Calculated properties

| Compound | System | Theory | Remark | Result |
|---|---|---|---|---|
| a bilayer of GaSe-type GaInS2 (S-Ga-In-S from the bottom) on SnS2 in AbC BaaB stacking | sites lettered from the bottom, anions in capitals, strained to a common lattice | r2SCAN+rVV10 | not checked against measurements | energy relative to AbC AccA stacking 3.00 meV per unit cell; distance from the top atomic plane of the lower layer to the bottom atomic plane of the upper layer 3.101 Å; ΔV (top vacuum − bottom vacuum) -430.6 mV; rigid-layer shear mode frequency 16.7 cm⁻¹; rigid-layer compressional mode frequency 29.4 cm⁻¹; bottom-to-top interlayer electron transfer Δn -0.34 ×10¹² cm⁻² |
| antiparallel bilayer of GaSe-type InS on SnSe2 midway between AbC AccA and AbC BaaB stacking | sites lettered from the bottom, anions in capitals, strained to a common lattice | DFT (LDA) | not checked against measurements | energy relative to AbC AccA stacking 20.45 meV per unit cell; distance from the top atomic plane of the lower layer to the bottom atomic plane of the upper layer 2.995 Å; ΔV (top vacuum − bottom vacuum) 3.1 mV |
| bilayer of GaSe-type Ga2SSe (Se-Ga-Ga-S from the bottom) on SnS2 midway between AbC AccA and AbC BaaB stacking | sites lettered from the bottom, anions in capitals, strained to a common lattice | HSE06-D3(BJ) on r2SCAN+rVV10 geometries | not checked against measurements; sensitive to the layer spacing, which this method didn't relax | energy relative to AbC AccA stacking 25.19 meV per unit cell |
| bilayer of GaSe-type Ga2SSe (S-Ga-Ga-Se from the bottom) on HfS2 in AbC CbbC stacking | sites lettered from the bottom, anions in capitals, strained to a common lattice | HSE06-D3(BJ) on r2SCAN+rVV10 geometries | not checked against measurements; sensitive to the layer spacing, which this method didn't relax | energy relative to AbC AccA stacking 99.92 meV per unit cell |